Ta on W's site beside an adatom of H in free-standing monolayer 2H-WS2 was studied in dielectric-dependent range-separated hybrid r2SCAN, where its equilibrium charge state at midgap equals 0.00 e, its highest stable charge state equals 0.00 e and its minimum stable charge state equals -1 e.

Within HSE06, freestanding monolayer 2H-MoS2 with NH3 at the S site is found to have an equilibrium charge state at midgap of 0.00 e, a highest stable charge state of 1 e and a minimum stable charge state of -1 e.

Within r2SCAN+rVV10, Mo-site Ir in free-standing 2H-MoSe2 single layer is found to have an equilibrium charge state at midgap of 0.00 e.

Within r2SCAN+rVV10, W-site Ir in free-standing 2H-WSe2 single layer is found to have an equilibrium charge state at midgap of 0.00 e.